Computed values

At the DD-r²SCAN level, Zn-site Sn in zinc oxide (ZnO) (M_tot = 0 μ_B at q = +2, M_tot = 1 μ_B at q = +1) (remark: from an extrapolated curve; such barriers missed their lab check, and real ones can be far lower) shows a classical thermal barrier for electron capture from the 1D configuration-coordinate model, starting charge state +2 of 0.01 eV and a Marcus activation energy for electron capture by the defect in charge state +2 of 0.00 eV. According to rev-vdW-DF2, CH₂OH on Ru(0001) in the presence of preadsorbed acac (2.5 ligands/nm²) (1.59 nm² cell, acac: acetylacetonate) (remark: this method missed its lab check on clean surfaces; the clean surface's cell may differ in width) has a change in adsorbate binding energy from the clean surface (positive = weakened, negative = strengthened) of 0.10 eV. At the ωB97M-V without VV10//ωB97X-D3(BJ) level, gaseous FeCpMe(CO)2 (name: dicarbonyl(cyclopentadienyl)(methyl)iron) shows a dipole moment of 2.53 D. According to rev-vdW-DF2, an ordered monolayer of the carboxylic acid C5H10O2 (R-COOH → RCOO* + ½ H2, R = butyl) on bare (100)-oriented ZrN surface (3.82 molecules/nm², 2 per cell) (remark: not checked against measurements) has a per-molecule reaction energy ΔEr (from the uncoated surface and gaseous reactant, ΔEr < 0 favorable) of -3.19 eV, an area-normalized reaction energy with respect to the uncoated substrate and the vapor (negative values favorable) of -12.2 eV/nm² and a surface work function prior to functionalisation of 2.73 eV.